Calculated properties

Compound; Symmetry; Case; expt.; Functional; Remark; Result
SnO2 (stannic oxide); P42/nmc; (100) slab, 7.2 Å slab; SnO2 (P42/mnm): electron affinity = 4.3 eV; DFT (PBE); -; E_vac − E_CBM 6.34 eV
CdZn2O3; Cmc21; -; -; AM05; -; "calculated widest DOS gap near the Fermi level E_F 0.282 eV; calculated highest occupied to lowest unoccupied eigenvalue gap 0.282 eV"
ordered Mg0.75Zn0.25O; C2/m; neutral Zn vacancy defect (v_Zn), supercell size: 32 atoms, reference: pure elements; -; PET-OMat-S+D3(BJ) (machine-learned potential); -; defect formation energy 5.33 eV
ScZnInO4 (scandium zinc indium oxide); R3m; -; -; DFT (PBEsol); -; "lattice parameter along the a axis 3.392 Å; c 26.36 Å"
Si2CGe; P3m1; -; -; PET-OMAD-S (machine-learned potential); -; formation enthalpy 0.27 eV atom⁻¹
Ga3P2As; P3m1; (11-20) slab, 5.8 Å slab; -; DFT (PBEsol); -; E_vac − E_CBM 5.01 eV
Sb3GaSe4Te2; Cm; -; -; PET-MAD-S 1.6+D3(BJ) (machine-learned potential); -; min. optical phonon freq. at Γ (imag. as negative) -32.56 1/cm
Cu2HfP2; P-3m1; (0001) surface, 12.2 Å film; -; r2SCAN meta-GGA; -; electronic DOS in a window of about ±0.2 eV centered on the Fermi energy 0.137 states/eV per atom
ZnO; P42/mnm; under +3% of biaxial strain in the (001) plane; unstrained ZnO (P63mc): band gap = 3.2 eV (300 K); optB86b-vdW; -; "calculated widest DOS gap near the Fermi level E_F 0.654 eV; calculated highest occupied to lowest unoccupied eigenvalue gap 0.654 eV"
FeAl2O4; I41/amd; -; -; DFT (PBEsol); -; largest atomic spin magnetic moment 3.450 μ_B
CaPtSi3; I4mm; Ba substituting for Ca, 1 in 5; -; rev-vdW-DF2; -; electronic DOS in a window of about ±0.4 eV centered on the Fermi energy 0.299 states/eV per atom
ordered AgBr0.25Cl0.75; Pm-3m; -; -; GFN1-xTB (tight binding); -; mixing energy relative to AgCl and AgBr in the Fm-3m structure -0.194 meV/atom
Ta2B (ditantalum boride); Pbcn; -; -; DFT (PBEsol); -; formation enthalpy -0.30 eV atom⁻¹
zinc-blende GaN; F-43m; (110) surface, 11.1 Å film; -; DFT (PBE); doubtful: it includes the strain energy of another functional's geometry; E_surf 2.02 J m-2
SnSSe; P3m1; 2D sheet, 3-layer stack; -; PBE+D3(BJ); -; electron effective mass 0.37 mₑ
Nb3VS4Se4; -; 2D sheet; -; HSE03; doubtful: this k-mesh is coarse for a metal; vacuum work function 5.71 eV
orthorhombic palladium monosilicide; -; (010) slab, 3.5 Å slab; -; DFT (PBEsol); -; vacuum work function 4.66 eV
RuCo intermetallic; P2/m; (001) slab, 19.1 Å slab; -; DFT (PBE); -; E_surf 2.29 J m-2
ordered Hf0.5Ti0.5C; P4/mmm; Mn substitutional on Ti (Mn_Ti), 12.5% Mn-doped; -; DFT (PBEsol); -; "electronic DOS in a window of about ±0.4 eV centered on the Fermi energy 0.177 states/eV per atom; spin polarisation in the vicinity of the Fermi level 2.71 %; net spin magnetic moment per cell 2.703 μ_B; largest atomic spin magnetic moment 2.392 μ_B"
W2MoSi6 (tungsten molybdenum silicide); C222; neutral W vacancy defect (v_W), supercell size: 36 atoms, reference: pure elements; -; DFT (PBE); doubtful: it includes the strain energy of another functional's geometry; defect formation energy 2.19 eV
Zn3SSe2; Cmc21; (100) slab, 5.9 Å slab; -; Stillinger-Weber (force field); -; E_surf 0.98 J m-2
CoPd intermetallic; R-3m; (11-20) slab, 6.7 Å slab; -; DFT (PBE); -; vacuum work function 4.48 eV
thallous fluoride-II; -; 2D sheet, 2-layer stack; -; LDA (VWN); -; calculated E_g^dir 3.159 eV
ordered In0.75Ga0.25P0.5As0.5; Pm; -; -; PET-OMAD-S (machine-learned potential); -; bulk modulus K 61 GPa
Rb4HCl3; P4/mmm; -; -; GLLB-SC; -; calculated band-gap energy 7.62 eV
TaSTe; I-4m2; neutral Te vacancy defect (v_Te), calculated in a cell of 24 atoms; -; DFT (PBE); doubtful; electronic DOS in a window of about ±0.4 eV centered on the Fermi energy 0.503 states/eV per atom
alpha-silver gallium oxide; R-3m; (10-10) slab, 4.3 Å slab; -; DFT (PBEsol); -; vacuum work function 5.56 eV
Ga2AlAs3 (gallium aluminum arsenide); Imm2; Te substitutional on As (Te_As) (next to 1 Al and 3 Ga), biaxial ε_∥ = +0.75% on (001), doping level 1/15; -; DFT-LDA; -; "calculated widest DOS gap near the Fermi level E_F 0.713 eV; calculated highest occupied to lowest unoccupied eigenvalue gap 0.000 eV"
TaVC (tantalum vanadium carbide); P3m1; N substitutional on C (N_C), substituted fraction x = 1/9; -; DFT (PBE); -; ΔE_sub -1.14 eV
Ga2AlPAs2; Cm; (010) slab, 7.9 Å slab; -; DFT (PBEsol); -; E_surf 0.77 J m-2
V2SnPtS4Se4; -; 2D sheet; -; PW91; -; vacuum work function 5.68 eV
Pd2Pt4Ge3; Amm2; -; -; SevenNet-l3i5 (machine-learned potential); -; V/N 15.8 Å³/atom